Simulation summary

PET-MAD-S 1.6 (machine-learned potential) gives a nanosheet of ordered GeTe0.75Se0.25 (remark: doubtful: it relaxed to a cell whose proportions differ from the given one's by over 8%) a formation enthalpy of 0.00 eV/atom.
DFT (PBE) gives a (11-20) slab of rhombohedral HgInAlO4 (mercury indium aluminum oxide) (space group R3m, no. 160) (film thickness 5.0 Å) a mean nearest-neighbour distance of 1.877 Å, a separation of the film's two opposite outermost atomic planes of 6.049 Å and a shortest interatomic distance of 1.713 Å.
HSE06@PBE gives a rhombohedral ordered Mg0.5Zn0.5S(11-20) slab (space group R3m, no. 160) (film thickness 3.9 Å) a CBM depth below vacuum of 2.94 eV.
DFT (PBE) predicts that TaV4Mo (space group F-43m) has a N(E) within ~0.4 eV of E_F of 0.682 states/eV per atom.
HSEsol predicts that trigonal WMoSe2Te2 (space group P3m1, no. 156) has a calculated widest DOS gap near the Fermi level E_F of 0.953 eV and a calculated highest occupied to lowest unoccupied eigenvalue gap of 0.953 eV.
rVV10 gives the point defect In_Si (site 1 of 8) in monoclinic Si8C7Ge (space group Pm, no. 6) (1 out of 16) a N(E) within ~0.4 eV of E_F of 0.016 states/eV per atom.
rVV10 predicts that the neutral point defect V_Mo (next to 2 Mo, 1 Se and 5 Te) in a sheet of WMo3Se2Te6 (calculated in a cell of 24 atoms) has a thickness d from the bottommost to the topmost atom of 10.75 Å, an average outward relaxation of the first-neighbor shell around the defect of -0.010 Å and a maximum host-atom displacement of 0.437 Å.
RPBE gives a (010) slab of monoclinic TaNbSe3 (tantalum niobium selenide) (space group P21/m, no. 11) (film thickness 3.4 Å) a WF of 4.49 eV.